Computed values

1. bare Re(0001), ordered monolayer of the phosphonic acid C6H7O3P (R-PO(OH)2 → RPO3H* + ½ H2, R = phenyl), 5.08 molecules per nm², 2 per cell: rev-vdW-DF2 (remark: this kind of calculation missed its lab check; such changes were mostly too negative) work function shift relative to the uncoated surface -2.76 eV
2. bare (100)-oriented TiN surface, ordered monolayer of the sulfonic acid C10H5F17O3S (R-SO3H → RSO3* + ½ H2, R = 1H,1H,2H,2H-perfluorodecyl), 3.74 molecules per nm², 2 per cell: rev-vdW-DF2 (remark: this kind of calculation missed its lab check; such changes were mostly too negative) work function shift relative to the uncoated surface 2.24 eV
3. bare (10-10)-oriented GaN surface, ordered monolayer of the amine C18H39N (R-NH2 → RNH2*, R = octadecyl), 3.04 molecules per nm², 1 per cell: rev-vdW-DF2 (remark: this kind of calculation missed its lab check; such changes were mostly too negative; protons moved, so the layer isn't quite the equation's product) ΔWF upon coating (vacuum-level offset, band bending not included) -0.79 eV
4. (111) face of bare gold, ordered monolayer of the sulfonic acid C12H26O3S (R-SO3H → RSO3* + ½ H2, R = dodecyl), 3.43 molecules per nm², 1 per cell: r2SCAN+rVV10 on rev-vdW-DF2 geometries (remark: this kind of calculation missed its lab check; such changes were mostly too negative; without the herringbone reconstruction) work function shift relative to the uncoated surface 0.84 eV
5. (111) face of bare nickel, ordered monolayer of the carboxylic acid C3H6O2 (R-COOH → RCOO* + ½ H2, R = ethyl), 4.81 molecules per nm², 1 per cell: BEEF-vdW on rev-vdW-DF2 geometries (remark: this kind of calculation missed its lab check; such changes were mostly too negative) work function shift relative to the uncoated surface -1.34 eV
6. (100) face of bare copper, ordered monolayer of the thiol C6H5F9S (R-SH → RS* + ½ H2, R = 1H,1H,2H,2H-perfluorohexyl), 2.25 molecules per nm², 1 per cell: BEEF-vdW on rev-vdW-DF2 geometries (remark: this kind of calculation missed its lab check; without the metal adatoms that real thiolates bind; such changes were mostly too negative) work function shift relative to the uncoated surface -0.52 eV
7. bare wurtzite ZnO(10-10), ordered monolayer of the carboxylic acid C8H8O2 (R-COOH → RCOO* + H*, R = benzyl, H* on a surface anion), 3.98 molecules per nm², 2 per cell: r2SCAN+rVV10 on rev-vdW-DF2 geometries (remark: this kind of calculation missed its lab check; such changes were mostly too negative) ΔWF upon coating (vacuum-level offset, band bending not included) -0.36 eV
8. bare CoSi2(111), ending in a Si-Co-Si trilayer, ordered monolayer of the phosphonic acid C6H7O3P (R-PO(OH)2 → RPO3H* + ½ H2, R = phenyl), 4.1 molecules per nm², 2 per cell: r2SCAN+rVV10 on rev-vdW-DF2 geometries (remark: this kind of calculation missed its lab check; such changes were mostly too negative; a proton has passed between the heads, so the equation gives their average form; includes a rearrangement of the surface) work function shift relative to the uncoated surface -3.02 eV
9. (111) face of bare iridium, ordered monolayer of the thiol C10H5F17S (R-SH → RS* + ½ H2, R = 1H,1H,2H,2H-perfluorodecyl), 2.62 molecules per nm², 1 per cell: optB88-vdW on rev-vdW-DF2 geometries (remark: this kind of calculation missed its lab check; such changes were mostly too negative; noisy by about 0.05 eV) work function shift relative to the uncoated surface -0.55 eV
10. 4H-SiC(0001), with one OH on each top Si atom, ordered monolayer of the silanetriol C11H24O3Si (O-H* + R-Si(OH)3 → O-Si(OH)2R* + H2O, R = undec-10-enyl), 4.88 molecules per nm², 2 per cell: rev-vdW-DF2 (remark: this kind of calculation missed its lab check; on the hexagonally stacked one of this polytype's two terraces; such changes were mostly too negative; the silanes aren't cross-linked; the uncoated slab has two close forms, which differ in work function) ΔWF upon coating (vacuum-level offset, band bending not included) 0.24 eV
11. bare tetragonal SrTiO3(001), TiO2-ended, ordered monolayer of the amine C12H27N (R-NH2 → RNH2*, R = dodecyl), 3.3 molecules per nm², 1 per cell: optB88-vdW on rev-vdW-DF2 geometries (remark: this kind of calculation missed its lab check; such changes were mostly too negative) ΔWF upon coating (vacuum-level offset, band bending not included) -2.25 eV
12. bare (110)-oriented RuAl surface, ordered monolayer of the alkyne C10H18 (R-C≡CH → RCC* + ½ H2, R = octyl), 3.99 molecules per nm², 1 per cell: optB88-vdW on rev-vdW-DF2 geometries (remark: this kind of calculation missed its lab check; r2SCAN+rVV10's magnetism here may be an artefact; such changes were mostly too negative; noisy by about 0.05 eV) work function shift relative to the uncoated surface -0.71 eV
13. bare Rh(111), ordered monolayer of the alcohol C4H10O (R-OH → RO* + ½ H2, R = butyl), 4.6 molecules per nm², 2 per cell: optB88-vdW on rev-vdW-DF2 geometries (remark: this kind of calculation missed its lab check; such changes were mostly too negative; noisy by about 0.05 eV) work function shift relative to the uncoated surface -1.79 eV
14. hydroxylated monoclinic HfO2(001) at a bridging-OH density of 7.6 nm⁻², ordered monolayer of the aminosilane C16H37NSi (O-H* + R-SiMe2(NMe2) → O-SiMe2R* + HNMe2, R = dodecyl), 2.53 molecules per nm², 2 per cell: BEEF-vdW on rev-vdW-DF2 geometries (remark: this kind of calculation missed its lab check; such changes were mostly too negative) ΔWF upon coating (vacuum-level offset, band bending not included) -0.30 eV
15. (111) face of bare aluminum, ordered monolayer of the thiol C11H24OS (R-SH → RS* + ½ H2, R = 11-hydroxyundecyl), 3.63 molecules per nm², 1 per cell: BEEF-vdW on rev-vdW-DF2 geometries (remark: this kind of calculation missed its lab check; such changes were mostly too negative; a thicker slab binds a little more weakly) work function shift relative to the uncoated surface -1.20 eV
16. (111) face of bare platinum, ordered monolayer of the carboxylic acid C19H38O2 (R-COOH → RCOO* + ½ H2, R = octadecyl), 3.75 molecules per nm², 1 per cell: r2SCAN+rVV10 on rev-vdW-DF2 geometries (remark: this kind of calculation missed its lab check; such changes were mostly too negative) work function shift relative to the uncoated surface -1.82 eV